* trigonal Fe₅Ge in P-3m1, #164, (0001) surface, outermost layer Fe, subsurface Fe and Fe: r²SCAN E_vac − EF 3.84 eV